At the hybrid DFT (HSE06) level, a random alloy of GeTe0.933Se0.067 (space group R3m) shows a separation between the VBM and the conduction-band edge close to wave vector (0.37, 0, 0.44) of 0.98 eV and an energy gap to the conduction band edge at the zone-boundary point k = (0, 0, 1.5) of 1.11 eV.
At the hybrid DFT (HSE06) level, a randomly mixed alloy of Bi2Te1.867Se1.133 (space group R-3m) shows an energy gap to the conduction band edge at the zone-boundary point k = (0, 0, 1.5) of 1.03 eV.
According to hybrid DFT (HSE06), a randomly mixed alloy of InAlSb (In content 48.9%) (space group F-43m) has an energy separation between the VBM and the lowest conduction band at the L point of 1.47 eV and a separation between the VBM and the conduction-band edge close to wave vector (0.39, 0.39, 0.39) of 1.53 eV.
According to hybrid DFT (HSE06), a randomly mixed alloy of ZnGe0.125Si0.875P2 (space group I-42d) has a separation between the VBM and the conduction-band edge close to wave vector (0.14, 0, 1) of 2.04 eV.